Calculated properties

DD-r2SCAN gives the phosphorus-tin pair (P_In–Sn_In) in indium(III) phosphide (energetically preferred configuration in each charge state) (remark: the pair may not be bound) a (2+/+) double donor level above the valence band of 0.68 eV, a pressure coefficient of the energy separation from the VBM up to the (+2/+1) level of -16 meV/GPa and a d[EC − ε(+2/+1)]/dP of 104 meV/GPa.
ωB97X-D3(BJ) gives the gas-phase formation of SiH3NHN(CH3)2 and HN(CH3)2 from SiH3N(CH3)2 and (CH3)2NNH2 by protonolysis an entropy of the singlet transition state relative to the separated reactants at 298 K and 1 bar of -193.5 J/(mol K) and a ZPE(TS) − ΣZPE(isolated reactants) for the singlet path of -3.5 kJ mol⁻¹.
r2SCAN+rVV10 predicts that a single Co adatom on Al(111) under 1.5% of biaxial compression (remark: this method missed its lab check on metal adatoms; the adatom is metastable, as it's lower once it enters or rearranges the surface; functionals disagree on its spin) has an E_ads (vs. isolated atom, negative = bound) of -3.148 eV.
DFT (r2SCAN) gives an O atom (bonded to 3 In and 1 Ga at 1.94 to 2.34 Å) in amorphous indium gallium oxide with an atomic In:Ga ratio of 2:1 (melt-quench model no. 8, without defects) (remark: such values missed their lab check; a learned potential made the glass) a nuclear quadrupole coupling constant C_Q of ¹⁷O of -2.51 MHz and a η (EFG) of 0.24.
rev-vdW-DF2 gives dissociation of adsorbed SiH3CH3 into SiH2CH3* and H* on Si-terminated Mo3Si(110) bearing 7.4 CH3 per nm² (1.35 nm² of surface per periodic cell) (remark: this method missed its lab check on clean surfaces' barriers; the layer rearranges into a higher form than its reference, and a lower one may exist; the layer has a lower arrangement that the search missed) an activation energy from the adsorbed reactant of 0.25 eV.
DFT-PBEsol gives S substituting for Si at the coincidence interface of Si-terminated NiSi2(111) with O-terminated α-quartz SiO2(0001) (one solute atom per 0.88 nm², matched at 7:4 surface cells, rotated by 19.1°, SiO2 strained by 2.4% and 2.4%) (remark: not checked against measurements; an idealized interface, with no sites tried inside the SiO2; the partner has distorted; the solute relaxes over 1 Å off that site) an E_seg,min (from a substitutional site in bulk NiSi2, negative if bound) of -1.35 eV.
ωB97M-V/SMD//B3LYP-D4 gives the cleavage of the Si–O bond by H3PO4 in water for the Si(OH)2F-OSiH3 cluster model of SiO2 (1 extra explicit H2O, 1 M etchant, associative mechanism) (remark: this method missed its lab check; in ωB97M-V/SMD it lies below a neighboring minimum, so is no barrier from that side) a Gibbs free energy of TS3 (Si-O bond cleavage) relative to the separated reactants at 25 °C of 52.2 kJ mol⁻¹.
binary-encounter-Bethe (BEB) theory on G0W0 levels//ωB97X-D3(BJ) gives gaseous YCl3(AsH3) (name: (arsine)trichloroyttrium) (remark: not checked against measurements) a total EI cross section (12 eV) of 0.389 Å², a total EI cross section (15 eV) of 3.59 Å², a total EI cross section (20 eV) of 8.72 Å², a total EI cross section (30 eV) of 15.0 Å², a total EI cross section (50 eV) of 19.4 Å² and a total EI cross section (70 eV) of 19.9 Å².
rev-vdW-DF2 gives F_Se in a puckered SnSe single layer without substrate (remark: a carrier spreads over the cell; one charge is never the lowest in HSE06 (negative U); its spin or shape changed in this method; such values missed their lab check) a (+/0) donor level above the valence band of 0.76 eV, a (+/0) donor level below the conduction band of 0.25 eV, a vacuum-aligned ε(+1/0) of -3.77 eV, a (0/−) acceptor level above the valence band of 0.75 eV, a (0/−) acceptor level below the conduction band of 0.26 eV and a vacuum-aligned ε(0/-1) of -3.78 eV.
DFT-PBEsol predicts that the band of the bend of OH bonded to Si (3 modes per cell) at the reacting site after the step O-H* + Hf(NMe2)4 → O-Hf(NMe2)3* + HNMe2 on OH/NH-terminated β-Si3N4(0001) (6.0 OH nm⁻², 6.0 NH nm⁻²) (cell covering 1.5 square nanometres) (remark: such values missed their lab check in r2SCAN+rVV10; the product may have lower forms) has a harmonic band position averaged over modes with intensities as weights of 1077 1/cm.
DFT (r2SCAN) gives the boron-sulfur pair (B_C–S_C) in 4H-carborundum (P63mc, #186) (4H polytype, charge +1, on the C site with 4 Si at 1.89 Å and the C site with 4 Si at 1.88 to 1.90 Å, atom: S with 4 Si at 2.17 to 2.20 Å, part of the defect) a net Bader charge on S in the ground state of -1.60 e.
HISS gives the O-site Cl dopant in amorphous InGaZnO (In/Ga/Zn = 10/1/1) (O site, originally CN = 3 with r(O–Ga) = 1.86, 1.87 Å and r(O–Zn) = 1.97 Å) (remark: a learned potential made the glass; not checked against measurements; one site in one model) a Fermi level, counted upwards from the conduction band minimum, at which the ion takes two electrons and parts into a neutral O vacancy and a distant ion (charge +1) of 1.49 eV.